First-principles data

baddeleyite (ZrO<sub>2</sub>), nearest-neighbor La<sub>Zr</sub>–Cl<sub>O</sub> pair, charge -1, spin 1/2, on the O site with 3 Zr at a mean 2.09 Å, about C1 symmetry, nucleus: Zr with 7 O at 2.05 to 2.28 Å, 5.57 Å from the atom with the most spin
functional: HSE06
remark: hardly checked against measurements for such a metal; much of the isotropic part may be the PAW potential's error; the isotropic part is numerically unsure by about 3 MHz; the orbital term is left out, and may be large; the isotropic part lacks core polarization
smallest-magnitude principal value of the ⁹¹Zr hyperfine tensor: -4.46 MHz
⁹¹Zr principal hyperfine coupling constant of intermediate magnitude: -5.17 MHz
zirconium-91 principal hyperfine coupling (largest in magnitude): -5.51 MHz